Computed values

Compound & Space group & System & Theory & Remark & Isotropic HFCC for lanthanum-139 [MHz] & Axial component T of the ¹³⁹La A-tensor (A∥ = a$_{iso}$ + 2T) [MHz] \\
\hline
hexagonal lanthanum oxide & P-3m1 & interstitial O ($\mathrm{O_{i}}$), charge +1, spin 1/2, about Ci symmetry, nucleus: La with 7 O at 2.29 to 2.73 Å, 2.6 Å from the atom with the most spin, mean of 2 alike & HSE06 & this charge is never the stable one; the isotropic part lacks core polarization & -4.58 & 3.47 \\
monoclinic ordered Hf$_{0.5}$Zr$_{0.5}$O$_{2}$ & Pc & La-on-Zr substitution ($\mathrm{La_{Zr}}$), polar orthorhombic phase, Hf and Zr in alternate (001) planes, charge 0, spin 1/2, about C1 symmetry, nucleus: La with 8 O at 2.30 to 2.94 Å, part of the defect, 2.32 Å from the atom with the most spin & PBEsol on HSE06 geometries & a lower, rearranged state exists; the isotropic part lacks core polarization & 74.0 & 53.2 \\